Calculated properties

Task: estimate the TASK on r²SCAN geometries result for MgZnO2 in space group Pmc2₁ doped to 2.6×10²¹ cm⁻³ with In on the Mg sublattice (12.5% of sites) (chemically ordered alloy, periodic neutral impurities, r2SCAN lattice of the undoped host, spin-orbit coupling neglected) (remark: the same calculation in HSE06 missed its lab check; the Fermi level is uncertain).
Answer: Fermi level above the valence band edge 4.344 eV and rise of the absorption edge 0.592 eV

Q: What does TASK on r²SCAN geometries give for Zn2SnO4 (P4122) doped with 1.5×10^21 cm^-3 W on Zn sites (6.25% substitution) (r2SCAN cell dimensions of the dopant-free crystal, periodic neutral dopants on 6-coordinate sites with O ligands, local point group 2, spin-orbit effects excluded) (remark: the same calculation in HSE06 missed its lab check)?
A: The Fermi level above the valence band edge is 4.171 eV, the rise of the absorption edge is 1.267 eV, the optical effective mass of the electrons is 0.500 m_e and the unscreened plasma energy is 2.06 eV.

Task: estimate the LAK on r²SCAN geometries result for In2O3 in the Ia-3 structure with 1.56% substitution of In by Ta (4.8×10²⁰ cm⁻³) (r2SCAN cell dimensions of the dopant-free crystal, periodic neutral dopants on 6-coordinate sites with O ligands, local point group 2, spin-orbit effects excluded) (remark: the same calculation in HSE06 missed its lab check; another form is close in energy, and other methods may prefer it).
Answer: Fermi level above the valence band edge 3.095 eV, rise of the absorption edge 1.190 eV, optical effective mass of the electrons 0.398 m_e and unscreened plasma energy 1.82 eV

Q: What does TASK on r²SCAN geometries give for Te-doped BAs (F-43m, 6.25% of As sites substituted, 2.3×10²¹ cm⁻³) (periodic charge-neutral doping, pristine r2SCAN lattice constants, SOC not included) (remark: the same calculation in HSE06 missed its lab check)?
A: The Fermi level above the valence band edge is 1.951 eV, the optical effective mass of the electrons is 0.389 m_e and the unscreened plasma energy is 2.84 eV.